Calculated properties

We ran r2SCAN+rVV10 on an antipolar Pbca ZrO₂ (211) slab in vacuum (5 cation layers) (orientation given for a 10.1 × 5.3 × 5.1 Å bulk cell, uncapped film at its equilibrium in-plane lattice constants, areas referred to the as-cut film) (remark: not checked against measurements) and found that its average Bader charge per cation in cation layer 1 from each surface, both sides averaged is 2.65 e, its average Bader charge per cation in cation layer 2 from each surface, both sides averaged is 2.68 e and its average Bader charge per cation in cation layer 3 from each surface, both sides averaged is 2.68 e.

We ran r2SCAN+rVV10 on a polar o-phase (Pca21) HfO₂ (011) film with 8 layers of metal ions and vacuum on both sides (in-plane lattice biaxially strained by +1.5%, c is the polar axis, negative face decorated with H⁺ and positive face with OH⁻, each at 1 per 38 Å²) (remark: not checked against measurements) and found that its average Bader charge per cation in cation layer 1 from the P+ surface is 2.61 e, its average Bader charge per cation in cation layer 2 from the P+ surface is 2.65 e, its average Bader charge per cation in cation layer 3 from the P+ surface is 2.66 e, its average Bader charge per cation in cation layer 4 from the P+ surface is 2.66 e, its average Bader charge per cation in cation layer 5 from the P+ surface is 2.67 e and its average Bader charge per cation in cation layer 6 from the P+ surface is 2.66 e.

When a polar o-phase (Pca21) Hf₀.₅Zr₀.₅O₂ (001) film with 6 layers of metal ions and vacuum on both sides (polar c axis, layer-by-layer Hf/Zr ordering, coverage of 1 H₂O on each face with 1 H⁺ relocated from the positive to the negative face, both per 26 Å²) is calculated with r2SCAN+rVV10 (remark: not checked against measurements), the average Bader charge per cation in cation layer 1 from the P+ surface is 2.63 e, the average Bader charge per cation in cation layer 2 from the P+ surface is 2.67 e, the average Bader charge per cation in cation layer 3 from the P+ surface is 2.67 e, the average Bader charge per cation in cation layer 4 from the P+ surface is 2.67 e, the average Bader charge per cation in cation layer 5 from the P+ surface is 2.67 e and the average Bader charge per cation in cation layer 6 from the P+ surface is 2.66 e.